r2SCAN+rVV10 predicts that one CO2 molecule in amorphous SiO2 of low density (at one cell's bottleneck, centred 3.01 Å from the nearest atom of the undisturbed glass, closest contact C to O 3.00 Å, at the transition state) (remark: the glass is a bond-switching model; what the saddle joins is unconfirmed; a lower path may be missing; the top is approximate, as no saddle converged) has a harmonic wavenumber of the guest with the glass held still (7th highest mode) of 60 cm-1 and a harmonic wavenumber of the guest with the glass held still (8th highest mode) of 40 cm-1.
r2SCAN+rVV10 gives one H2O molecule in amorphous carbon-doped silicon oxide (SiCOH) with a methyl/Si molar ratio of two thirds (represented by Si₂₇C₁₈O₄₅H₅₄) (at one cell's lowest site, centred 1.96 Å from the nearest atom of the undisturbed glass, closest contact H to O 2.15 Å, at rest) (remark: the glass is a bond-switching model) a harmonic wavenumber of the guest with the glass held still (highest mode) of 3780 cm-1, a harmonic wavenumber of the guest with the glass held still (2nd highest mode) of 3700 cm-1, a harmonic wavenumber of the guest with the glass held still (3rd highest mode) of 1630 cm-1, a harmonic wavenumber of the guest with the glass held still (4th highest mode) of 510 cm-1, a harmonic wavenumber of the guest with the glass held still (5th highest mode) of 410 cm-1 and a harmonic wavenumber of the guest with the glass held still (6th highest mode) of 270 cm-1.